DFT results

compound  symmetry  case  functional  remark  result
RbCu2I3  Pnma  (001) surface, 16.6 Å film  DFT-PBEsol  -  calculated energy band gap 2.12 eV
Cl6 K1 Na2 Sb1  R3  Pb substituting for Na (Pb_Na) (site 1 of 2), 1 in 8  DFT-PBEsol  -  a 7.289 Å; c 18.65 Å; avg. dopant–NN distance (6 neighbors) 2.924 Å; atomic volume change ΔΩ/Ω0 1.696 %
Al1 B1 Cu2 Se4(100)  I-4  8.1 Å film  HISS+SOC  doubtful: the cells may differ in a second way, such as a distortion that only some of them made, so their differences needn't come from the stated change  ionisation energy 6.36 eV
F1 La2 N1 Se1(110)  C2/m  3.8 Å film  r²SCAN+SOC  doubtful: it includes the strain energy of another functional's geometry  γ_surf 0.88 J m⁻²
β1-Cu3Al  Fm-3m  -  r²SCAN+rVV10+SOC  -  near-Fermi-level density of states (DOS, window half-width ≈ 0.4 eV) 0.256 states/eV per atom
VW4CN4  P3m1  -  LAK  -  near-Fermi-level density of states (DOS, window half-width ≈ 0.4 eV) 0.397 states/eV per atom
Mn2AlSi  P4/mmm  (110) surface, 4.1 Å film  DFT-r2SCAN  -  mean nearest-neighbour distance 2.490 Å; geometric slab thickness excluding atomic radii 2.808 Å; minimum interatomic distance 2.476 Å
ordered CdSn0.5Ge0.5As2(100)  I-4  6.0 Å film  DFT-r2SCAN  -  ionisation energy 4.81 eV
C1 Ge5 Sn2  P1  -  DFT-PBEsol  -  near-Fermi-level density of states (DOS, window half-width ≈ 0.4 eV) 0.095 states/eV per atom
Ta3Mo  Immm  -  DFT-r2SCAN  -  formation energy per atom -0.11 eV per atom
Mo3 Sn2 V3  R32  neutral Mo vacancy (Vac_Mo), 32-atom cell, from the pure elements  DFT-PBEsol  -  ΔEf 2.62 eV
O4 Pb2 V1  I4/mmm  -  DFT-HSE06  -  magnetic moment 0.14 Bohr magnetons per atom
In3 Zn3 Zr2  Pmmm  Mo substituting for Zr (Mo_Zr), 1 in 8  DFT-r2SCAN  -  near-Fermi-level density of states (DOS, window half-width ≈ 0.4 eV) 0.277 states/eV per atom
Zr5FePt2  Pbam  (100) surface, 7.2 Å film  DFT-HSE06  -  WF 3.04 eV
Ti2TaNb8  C2/m  -  DFT-r2SCAN  -  minimum interatomic distance 2.722 Å
ZrNb2N3  R32  neutral C interstitial, 48-atom cell, from the pure elements  AM05  doubtful: it includes the strain energy of another functional's geometry  ΔEf 4.42 eV